First-principles data

Within DFT-r2SCAN, La4Bi2O9 (P1) is found to have a distance to the convex hull of 96 meV atom⁻¹, a cohesive energy of 5.88 eV per atom, a density of 6.22 g cm⁻³ and a SOC-corrected formation energy of -2.769 eV per atom.

Ca1 F8 La2 (C2/m, no. 12) (300 K) was studied in DFT-r2SCAN, where its cubic anharmonic force as a percentage of the harmonic force at classical thermal displacements equals 17, its percent of heat-carrying phonon scattering due to four-phonon processes equals 11 and its percentage contribution of tunneling to thermal conductivity equals 25.